With PBEsol+U+SOC, we obtain for GdKSSe (R3m) a conduction-band effective mass of 0.50 m_0.
With vdW-DF-cx, we obtain for 2H-YCuO2 (P63/mmc) (-4.5% biaxial strain in the (0001) plane, other dimensions held) a conduction-band effective mass of 0.77 m_0.
With DFT-r2SCAN, we obtain for Zn4S2SeTe (P3m1) (-2% uniaxial strain along [0001]) a conduction-band effective mass of 0.18 m_0.
With DFT-PBEsol, we obtain for BaMg2P2 (I4/mmm) a conduction-band effective mass of 0.28 m_0.